Computed values

With DFT-PBEsol, we obtain for TaNbS8 (space group P422) a DOS near E$_{F}$ (about ±0.2 eV) of 0.237 states/eV per atom, a Voigt–Reuss–Hill shear modulus of 54.05 GPa, a Young's modulus (Voigt–Reuss–Hill average) of 130.3 GPa, an elastic constant C$_{11}$ of 169.5 GPa, an elastic constant C$_{12}$ of 35.14 GPa and an elastic constant C$_{13}$ of 18.41 GPa.

Calculations on KPdFeF5 (space group Imma) with PBE+U yield a net spin moment of 0.0 μ_B/atom.

Calculations on TaMoS$_{2}$Te$_{2}$ (space group P3m1, No. 156) (at 2 GPa) with rev-vdW-DF2 yield a volume per atom of 21 Å³ per atom.

With vdW-DF-cx, we obtain for CdSnHg$_{2}$Se$_{4}$ (space group Pmmm, No. 47) (-4.5% biaxial strain in the (001) plane) (remark: doubtful: the k-mesh, or the interpolation on it, may be too coarse) a DOS near E$_{F}$ (about ±0.2 eV) of 0.193 states/eV per atom.

With DFT-PBE, we obtain for HfWTe$_{8}$ (space group P422, No. 89) (-1.5% biaxial strain in the (001) plane) a unit-cell parameter a of 6.507 Å, a cell length c of 7.036 Å, a ρ of 7.711 g/cm³, a ⟨d$_{NN}$⟩ of 2.863 Å, a d$_{min}$(W–first shell) of 2.853 Å and a maximum distance from W to its first-shell neighbors of 2.853 Å.

With DFT-PBE, we obtain for ordered Si$_{0.5}$Ge$_{0.5}$ (space group Imm2, No. 44) a unit-cell parameter a of 3.962 Å, a lattice parameter b of 3.966 Å, a cell length c of 27.93 Å, a ρ of 3.811 g/cm³ and a ⟨d$_{NN}$⟩ of 2.408 Å.

Calculations on Zn3SeTe2 (space group I-4m2) with DFT-r2SCAN yield an elastic constant C$_{33}$ of 75.67 GPa, an elastic constant C$_{44}$ of 36.18 GPa, a Poisson's ratio (Voigt–Reuss–Hill average) of 0.286, a longitudinal acoustic velocity (polycrystalline average) of 4.031 km/s, a transverse wave speed c$_{T}$ in a polycrystalline solid of 2.208 km/s and a Debye temperature from elastic constants of 246.3 K.

With DFT-HSE06, we obtain for a two-dimensional (2D) nanosheet of ScInSe$_{3}$ an IP of 6.7 eV.